Calculated properties

a-InGaZnO (In:Ga:Zn = 3:2:1), O atom (bonded to 2 In, 1 Ga and 1 Zn; 3.97 Å from the defect) at interstitial H (charge -1; as a hydroxyl; nearest metals Ga at 2.4 Å, In at 2.5 Å, In at 2.8 Å, In at 3.0 Å and In at 3.6 Å)
functional: r2SCAN meta-GGA
remark: such values missed their lab check; a learned potential made the glass; it may ionize in a larger cell; metals trap two of the electrons, and in HSE06 such forms are almost never as stable as charge +1
quadrupole coupling C_Q of ¹⁷O: -3.31 MHz
field-gradient asymmetry η: 0.47

amorphous In-Ga-O with In:Ga = 2:1, O atom (bonded to 2 In and 1 Ga; to 2 In and 2 Ga without the defect; 1.67 Å from the defect) at interstitial H (charge -1; as a hydroxyl; nearest metals Ga at 2.4 Å, In at 2.5 Å, In at 2.6 Å, In at 2.6 Å and In at 2.9 Å)
functional: r2SCAN meta-GGA
remark: such values missed their lab check; a learned potential made the glass; it may ionize in a larger cell; metals trap two of the electrons, and in HSE06 such forms are almost never as stable as charge +1
quadrupole coupling C_Q of ¹⁷O: 3.11 MHz
field-gradient asymmetry η: 0.72

a-InGaZnO (In:Ga:Zn = 2:3:1), O atom (bonded to 1 In and 2 Ga at 1.86 to 2.08 Å), defect-free quenched configuration #3
functional: r2SCAN meta-GGA
remark: such values missed their lab check; a learned potential made the glass
quadrupole coupling C_Q of ¹⁷O: 4.30 MHz
field-gradient asymmetry η: 0.46

amorphous Ga-Zn-O with Ga:Zn = 1:1, O atom (bonded to 1 Ga and 2 Zn; 2.81 Å from the defect) at interstitial H (charge -1; as a hydroxyl; nearest metals Zn at 2.4 Å, Zn at 2.4 Å, Zn at 2.5 Å, Zn at 2.6 Å and Ga at 2.7 Å)
functional: HSE06 on r2SCAN geometries
remark: such values missed their lab check; a learned potential made the glass; metals trap two of the electrons; includes a lasting rearrangement of the glass
quadrupole coupling C_Q of ¹⁷O: 5.12 MHz

amorphous In-Zn-O with In:Zn = 1:2, O atom (bonded to 2 In and 2 Zn at 1.95 to 2.31 Å), defect-free quenched configuration #3
functional: r2SCAN meta-GGA
remark: such values missed their lab check; a learned potential made the glass
quadrupole coupling C_Q of ¹⁷O: 2.55 MHz
field-gradient asymmetry η: 0.27

amorphous In-Zn-O with In:Zn = 1:1, O atom (bonded to 3 In and 1 Zn at 2.15 to 2.20 Å), defect-free quenched configuration #6
functional: HSE06 on r2SCAN geometries
remark: such values missed their lab check; a learned potential made the glass; the sign means little, as η is near 1
quadrupole coupling C_Q of ¹⁷O: -3.66 MHz

amorphous Ga-Zn-O with Ga:Zn = 2:1, O atom (bonded to 2 Ga and 1 Zn; 3.33 Å from the defect) at interstitial H (charge -1; as H on metal; nearest metals Ga at 1.6 Å, Ga at 2.5 Å, Zn at 2.6 Å, Ga at 2.9 Å and Ga at 3.1 Å)
functional: HSE06 on r2SCAN geometries
remark: such values missed their lab check; a learned potential made the glass; usually not the lowest form at this charge
quadrupole coupling C_Q of ¹⁷O: 6.06 MHz

a-InGaZnO (In:Ga:Zn = 1:1:2), O atom (bonded to 1 In and 3 Zn; 3.00 Å from the defect) at an O vacancy (charge +2; the missing O was bonded to 2 In and 2 Zn; nearest metals Zn at 2.3 Å, In at 2.3 Å, In at 2.3 Å, Zn at 2.8 Å and Zn at 3.2 Å)
functional: HSE06 on r2SCAN geometries
remark: such values missed their lab check; a learned potential made the glass
quadrupole coupling C_Q of ¹⁷O: 1.03 MHz